Nb4W2Mo3 in P-3m1 by DFT-r2SCAN -> volume 17 Å3/atom
RhPdZnAl in P4mm by BEEF-vdW -> volume 14 Å3/atom